First-principles data

CaAg2(CO3)2 (R-3)
functional: HSE
calculated least direct gap: 3.82 eV

fergusonite ErNbO4
functional: r²SCAN
volume: 12.0 Å³ per atom

double perovskite Ba2CaIrO6
functional: r²SCAN
reflectance at 30.4 nm by TDDFT: 1.93 %

Cd4ZnTe5 (R3m)
functional: r²SCAN
electronic permittivity by r2SCAN: 7.61

Pt2CuAl (P4/mmm)
functional: G0W0 from r²SCAN
lifetime of electrons at 2 eV by G0W0: 13.5 fs
inelastic mean free path of electrons at 2 eV by G0W0: 14.1 nm
inelastic mean free path of electrons at 5 eV by G0W0: 3.4 nm
lifetime of holes at 2 eV by G0W0: 9.0 fs
inelastic mean free path of holes at 2 eV by G0W0: 1.9 nm

Al2GeS (Pna2_1)
functional: r²SCAN
energy of formation: -0.50 eV per atom

eta2-CuAl
functional: r²SCAN
root-mean-square Fermi velocity: 11.04 10⁵ m/s
plasma frequency along a: 6.51 eV
plasma frequency along b: 7.15 eV
plasma frequency along c: 7.06 eV

Hf3SnO8 (Immm)
functional: r²SCAN+rVV10
bulk modulus: 226 GPa